Calculated properties

Compound  Symmetry  Theory  Remark  Result
NbW3SSe7  P3m1  PBEsol+DMFT  -  largest screened d-shell local moment in the paramagnetic phase 0.212 μ_B; max. d-shell μ_inst 1.708 μ_B; ratio of the quasiparticle effective mass to the band mass 1.119
Y2Sb  P4/nmm  PET-MAD-S 1.6 (machine-learned potential)  -  Voigt–Reuss–Hill shear modulus 34.51 GPa; Young's modulus E in the Hill approximation 86.68 GPa; elastic stiffness coefficient c11 92.81 GPa; elastic stiffness coefficient c12 43.57 GPa; elastic stiffness coefficient c13 29.62 GPa; elastic stiffness coefficient c33 146.0 GPa
Ru6AgCu  C2/m  SevenNet-0 (machine-learned potential)  doubtful: it relaxed to a cell whose proportions differ from the given one's by over 8%  Voigt–Reuss–Hill shear modulus 16.71 GPa; Young's modulus E in the Hill approximation 48.92 GPa; isotropic Poisson ratio (VRH) 0.464; polycrystalline longitudinal elastic wave velocity v_l 4.720 km s⁻¹; shear sound speed (polycrystalline) 1.231 km s⁻¹; Debye temperature derived from elastic moduli 171.0 K
TaPd6Zn  P4/mmm  MS-B86bl  -  density of states within about 0.2 eV of the Fermi energy 0.433 states/eV per atom